Q: What does DFT (PBE) give for Y2Sc2InGa2N7 in Imm2 (remark: doubtful: it includes the strain energy of another functional's geometry)?
A: The energy of mixing from Y2Sc2In3N7 and Y2Sc2Ga3N7 in the Imm2 structure is 2.701 meV/atom.